Computed values

compound, symmetry, system, theory, remark, result
KBiSeTe, R3m, "Sb substituting for Se, 1 in 7", PBEsol+D3, "doubtful: the moment doesn't fit the electron count, so bands are partly filled on this k-mesh", total magnetic moment per cell 0.735 Bohr magnetons; maximum local spin moment 0.258 Bohr magnetons
CaGe3, No. 139, -, vdW-DF3-opt1, doubtful: it includes the strain energy of another functional's geometry, formation energy -0.34 eV/atom
Zr2Mo3WO16, No. 1, -, hybrid DFT (HSE06), -, computed Eg 4.43 eV
CrMn2Co, No. 123, -, DFT (PBEsol), doubtful, computed Eg 0.00 eV
Ag4Cu, -, "slab model of the (001) surface, ~11 Å slab cut parallel to {103} of the tetragonal parent structure, with Pd occupying the outermost Ag sites", hybrid DFT (HSE06), -, computed Eg 0.00 eV
Zr3IrN, No. 63, "niobium-on-zirconium substitution (15-fold site), substituted fraction x = 1/18", HSE03, -, density of electronic states g(E) within roughly 0.4 eV on either side of the Fermi level 0.428 states/eV per atom
cobalt digermanide(100) surface, No. 12, 10.8 Å slab, SOGGA, -, density of electronic states g(E) within roughly 0.2 eV on either side of the Fermi level 0.525 states/eV per atom
Mg3Nb6O11, No. 164, "arsenic-on-oxygen substitution (next to 1 Mg and 3 Nb), substituted fraction x = 1/22", DFT (r2SCAN), -, ΔE_sub 6.25 eV